- orthorhombic HfO₂ (hafnium oxide) (Pca2₁), nitrogen replacing oxygen (NO), O site in a shell of 3 Hf, mean radius 2.10 Å, charge states +2 and +1 with net moments of 1 μB and 0 μB respectively, the +1 state being metastable: hybrid DFT (HSE06) (remark: such energies were too low in their lab check) vertical transition energy for radiative electron capture, initial charge state +2 2.75 eV, E_opt (vertical), electron photoionization to the conduction band from charge +1 5.24 eV, vertical emission energy for radiative capture of a hole by the defect in charge state +1 0.85 eV, Franck-Condon photoionization energy for hole release from charge +2 3.33 eV